Formula  Symmetry  Case  Functional  Remark  Result
Cu_6 on bare Ge(100)-p(2×2) featuring buckled surface dimers, no passivation  -  best structure from the search, no reaction with the substrate  r2SCAN+rVV10  this method missed its lab check; an atom lies within the surface; includes the cost of raising sunken adatoms to the surface  average adatom–adatom binding energy per atom of the cluster, isolated-adatom reference (positive = attractive) 0.38 eV
NaTl (sodium thallide)  Cmcm  crystal structure from r²SCAN, lattice constants ordered c < b < a  r2SCAN  -  product of bulk resistivity and electron mean free path for current along a, with constant mean free path 31.7 ×10⁻¹⁶ Ω m²; (ρ₀λ)_b, constant mean free path 12.8 ×10⁻¹⁶ Ω m²; (ρ₀λ)_c, constant mean free path 13.8 ×10⁻¹⁶ Ω m²; resistivity times electron mean free path (same λ for all states, from the directional mean of the conductivity) 16.5 ×10⁻¹⁶ Ω m²
gaseous Si(CH2Ph)Cl3⁺  -  doublet, cation of: (benzyl)trichlorosilane  ωB97X-D3(BJ)  -  q_Hirshfeld(Si) 0.38 e; Hirshfeld charge on the benzyl ligand 0.75 e; least positive Hirshfeld charge at a single Cl center -0.05 e; highest net charge on an individual chlorine atom from Hirshfeld population analysis -0.03 e; spin population (Hirshfeld) of the silicon atom 0.05; Hirshfeld spin population on the benzyl ligand 0.92
zinc-blende aluminium phosphide  F4̄3m  As(Al) defect, with 1 × 10²⁰ cm⁻³ of charge-neutral defects  PBEsol (partly with r2SCAN force constants) + T-matrix and Boltzmann transport  the same calculation in r2SCAN missed its lab check; from a small supercell, whose images affect the defect strongly  lattice thermal conductivity at room temperature with a boundary scattering length of 20 nm 8.86 W/m-K; lattice thermal conductivity at room temperature with a boundary scattering length of 100 nm 15.7 W/m-K; lattice thermal conductivity at room temperature with a boundary scattering length of 1000 nm 23.3 W/m-K
gaseous ScClBr  -  name: bromochloroscandium  ωB97M-V//ωB97X-D3(BJ)  not checked against measurements  adiabatic ionization potential 7.18 eV
HfSiO₄ (hafnium orthosilicate)  I4₁/amd  Mo(Si) defect  HSE06  -  r_min(Mo–O), charge state q = -1 1.91 Å; displacement of Mo from the lattice site in charge state -1 0.00 Å; r_min(Mo–O), charge state q = -3 1.91 Å; displacement of Mo from the lattice site in charge state -3 0.66 Å; r_min(Mo–O), charge state q = -4 1.91 Å; displacement of Mo from the lattice site in charge state -4 0.53 Å
hydrogenated amorphous silicon carbide (SiC:H) with 42% H (modelled as Si40C44H60)  -  one CO molecule  rev-vdW-DF2 on r2SCAN+rVV10 geometries  not checked against measurements; the glass is a bond-switching model; for the intact gas, which may also react with the glass; in some cells a lower path may be missing  energy barrier for permeation from the gas phase to the highest saddle point on the most favourable path through the glass, median across 5 simulation cells 1.78 eV; activation energy for diffusion, from the most stable site to the top of the easiest path through the glass (median of 5 cells) 1.61 eV
cluster of 3 iridium atoms on the (100) face of silicon (2×1 reconstruction), with one NH₂ and one H coadsorbed on every dimer and all NH₂ lined up on one side of the row  -  best structure found, including reacted configurations  r2SCAN+rVV10  may include a change of the surface itself; an atom lies within the surface; it reacts with the surface, and a lower structure may well be missing  shortest Ir-Ir distance in the cluster 2.73 Å; shortest bond length to surface H 1.61 Å; Bader charge transfer from the cluster to the support (positive when the cluster loses electrons) -3.77 e; total Hirshfeld spin moment of the cluster 0.0 μB; adhesion energy relative to the free cluster frozen in its supported geometry (positive = bound) 13.74 eV
NbAs (niobium monoarsenide)  I4₁md  free-standing (100) slab, 1.21 nm thick,, 7 monolayers, 300 K, transport along [001]  PBEsol on rescaled r2SCAN geometries  not checked against measurements; functionals differ widely on its moments  ballistic Landauer conductance per unit width at μ − EF = -0.2 eV 2.65 G₀/nm; ballistic Landauer conductance per unit width at μ − EF = -0.1 eV 2.79 G₀/nm; ballistic Landauer conductance per unit width at μ − EF = +0.1 eV 1.49 G₀/nm; ballistic Landauer conductance per unit width at μ − EF = +0.2 eV 2.19 G₀/nm
gas-phase dissociation RuMe(CO)2 → Ru(CO)2 + CH3  -  -  CCSD(T)//ωB97X-D3(BJ)  not checked against measurements  bond strength (BDE, 0 K) 2.08 eV
MoH2Cp2 adsorbed on Mo(110) precovered with 1.1 (Cp) per nm²  -  1.75 nm² cell  r2SCAN+rVV10//rev-vdW-DF2  the same calculation in rev-vdW-DF2 missed its lab check on clean surfaces; it may split as it lands  adsorption energy (negative values indicate binding) -4.71 eV
gaseous cyclopentadiene (CpH)  -  C atom (bonded to H and 2 C; C-C 1.35 to 1.49 Å; one of 2 alike), molecule in vacuo  r2SCAN+rVV10  -  C-H bond distance 1.08 Å
non-crystalline Ga-Zn oxide of metal composition Ga:Zn = 1:1  -  O atom (bonded to 2 Ga and 1 Zn; 3.04 Å from the defect) at an O vacancy holding one H (charge -1; as H on metal; the missing O was bonded to 2 Ga and 2 Zn; nearest metals Ga at 1.5 Å, Ga at 1.6 Å, Zn at 1.9 Å, Zn at 2.4 Å and Zn at 2.9 Å)  r2SCAN  such values missed their lab check; a learned potential made the glass; metals trap two of the electrons, and in HSE06 such forms are almost never as stable as charge +1  NQCC C_Q for ¹⁷O 5.16 MHz; asymmetry parameter of the nuclear quadrupole interaction 0.78
gas-phase dissociation AsCl2(NHtBu)⁻ → AsCl2⁻ + NHtBu  -  -  ωB97M-V//ωB97X-D3(BJ)  not checked against measurements; a ground state's spin is unsure  dissociation energy (T = 0 K) 2.41 eV
Σ41 (443)[1-10] symmetric tilt grain boundary in bcc W  -  -  r2SCAN  this method missed its lab check  grain boundary energy 2.781 J/m^2; excess volume per area, ΔV/A 0.31 Å
InGaZnO4 (R3m) with Nb on 11.1% of the Zn sites (1.4×10²¹ cm⁻³)  -  crystal with Ga and Zn in separate layers, periodic array of neutral dopants, at the undoped r2SCAN lattice, no spin-orbit coupling  TASK on r2SCAN geometries  not checked against measurements  EF − E_CBM of the pure host at equal electron concentration with a homogeneous compensating background charge 1.261 eV